Computed values

amorphous InGaZnO4, O atom (bonded to 2 In, 1 Ga and 1 Zn at 1.93 to 2.27 Å) (the lower in coupling of 2 such), defect-free, quenched sample 6 by r2SCAN with semicore states (remark: such values missed their lab check; a learned potential made the glass) → quadrupole coupling C_Q of ¹⁷O -2.22 MHz